Calculated properties

Crystal	Symmetry	System	Theory	Remark	Result
Cd1 Se1 Te1 Zn1	#160	-	DFT (PBEsol)	-	enthalpy of formation -0.50 eV per atom
Al1 Ga1 N4 Sc2	#156	(1+1) SL	PET-OMAD-S (machine-learned potential)	-	bulk elastic modulus 158 GPa
Pd1 Pt1 Te4	#10	-	rSCAN	doubtful: it includes the strain energy of another functional's geometry	enthalpy of formation -0.36 eV per atom
MoSe2	-	sheet, two layers, turned 180°, Se over Se	DFT (LDA)	-	bilayer binding energy 0.093 J/m^2
Mg3Sb2P4	P-43m	-	rVV10	-	mean atomic volume 26.4 Å³/atom
PtSe2	-	sheet, two layers, parallel, Se over Pt	DFT (r2SCAN)	-	electron affinity (EA) 4.62 eV
Cd1 Hg1 S1 Se1	#16	(2+2) SL	DFT (PBE)	-	mean nearest-neighbour (NN) distance of mercury for a coordination number of 4 2.655 angstrom
Cd1 Mg1 Te2	#115	-	DFT (PBE)	-	calculated band gap 1.53 eV
Al1 N2 Y1	#156	-	DFT (PBEsol)	-	enthalpy of formation -1.29 eV per atom
Ga1 In1 S2	-	2D sheet, double layer, interlayer rotation 180°, S at the Ga top site	PBE+D3	doubtful	ionisation energy 5.71 eV
Al2B2N2AsP	P3m1	1 + 1 superlattice	DFT (PBEsol)	-	mean atomic volume 11.9 Å³/atom
Cu1 In1 Ni1	#156	-	DFT (PBEsol)	-	mean atomic volume 14.6 Å³/atom